First-principles data

r²SCAN+rVV10 gives Hf<sub>0.5</sub>Zr<sub>0.5</sub>O<sub>2</sub>, tetragonal, S.G. P42/nmc, cation sites 3.12% Ge and 3.12% Ce (stress-free, Hf<sub>15</sub>Zr<sub>15</sub>GeCeO<sub>64</sub> SQS supercell, one configuration) an effective coordination number around Ce of 7.7, a d<sub>mean</sub>(Ce), bond length of 2.297 Å, an effective coordination number around O of 3.2 and a d<sub>mean</sub>(O), bond length of 2.127 Å.